DFT results

MgNiF6 [R-3, no. 148], compare: mixture
functional: RPBE
V_RPBE: 12.79 Å³/atom
energy of formation E_f at the RPBE level: -2.108 eV atom⁻¹

RbTiCl3 [P6_3/mmc, no. 194]
functional: r²SCAN+rVV10
calculated minimum direct band gap: 0.82 eV

NbOF3 [I4, no. 79]
functional: hybrid DFT (HSE06)
calculated minimum direct band gap: 5.82 eV

PbMgBr4 [C2/m, no. 12]
functional: r²SCAN+rVV10
atomic volume: 31.0 Å³/atom

IrTeI [F-43m, no. 216]
functional: r²SCAN+D4
ρ_calc: 8.36 g/cm^3

HfGeS [I4/mmm, no. 139]
functional: DFT (r2SCAN)
ρ_calc: 9.00 g/cm^3
formation energy with respect to competing phases: 80 meV per atom
crystal binding energy relative to isolated atoms: 5.50 eV atom⁻¹
density of states at the Fermi level: 0.25 per eV per atom
experimental value: HfGeS (tetragonal, P4/nmm): density = 9.09 g/cm³ (X-ray density)

Sr3FeAlO7 [I4mm, no. 107]
functional: DFT (r2SCAN)
ρ_calc: 5.25 g/cm^3
formation energy with respect to competing phases: 16 meV per atom
crystal binding energy relative to isolated atoms: 5.48 eV atom⁻¹
density of states at the Fermi level: 0.25 per eV per atom

ZrCr4P2 [P4_2/mnm, no. 136]
functional: DFT (r2SCAN)
formation energy per atom: -0.57 eV atom⁻¹